First-principles data

Crystal  Symmetry  Case  Method  Theoretical widest band gap in the vicinity of the Fermi level [eV]  Theoretical occupied-unoccupied gap [eV]  expt.
scheelite-type BaMoO4  I41/a  -  PBE0  6.346  6.346  optical gap = 4.3 eV (scheelite, powder, solid-state synthesis at 900 C, crystallite size 154 nm, UV-Vis absorption)
Fr2AgBiCl6  Fm-3m  Zn substituting for Bi, 1 in 4  r2SCAN+SOC  1.744  0.000  -